First-principles data

r2SCAN run on KNaBr2 (P-3m1) finished: theoretical density = 2.981 g/cm^3, average nearest-neighbor distance = 3.085 Å, a = 4.331 Å, cell parameter along the c axis = 7.610 Å, average distance from the Na site to its 6 nearest neighbors = 3.023 Å
PBE run on Sr2TiRuO6 (P4/mmm) finished: theoretical density = 5.702 g/cm^3, average nearest-neighbor distance = 2.120 Å, a = 5.611 Å, cell parameter along the c axis = 3.886 Å, average distance from the Ti site to its 6 nearest neighbors = 1.959 Å
PBEsol run on BiCo6InN2 (P4/mmm) finished: theoretical density = 10.29 g/cm^3, average nearest-neighbor distance = 2.075 Å, a = 3.834 Å, cell parameter along the c axis = 7.743 Å, average distance from the Bi site to its 12 nearest neighbors = 2.764 Å
PBE run on Sc2ZrSiO7 (Cm) finished: theoretical density = 3.599 g/cm^3, average nearest-neighbor distance = 1.841 Å, a = 6.610 Å, cell parameter along the b axis = 8.754 Å, cell parameter along the c axis = 5.244 Å, β angle of the conventional unit cell = 102.4 degrees